According to DFT-r2SCAN, triclinic HgZn₄Te₃S₂ (No. 1) has a volume of 25.7 Å³/atom.

At the RPA@r2SCAN level, rhombohedral NaICl₂ (No. 166) shows a formation energy of -1.00 eV/atom.

According to PBEsol+SOC, cubic NbZrMo₄ (No. 216) has a density of states within about 0.2 eV of the Fermi level of 0.740 states/eV per atom.

According to HISS, monoclinic Pb₅Se₄Te (No. 12) (+1.5% uniaxial strain along [001]) has a volume of 30.2 Å³/atom.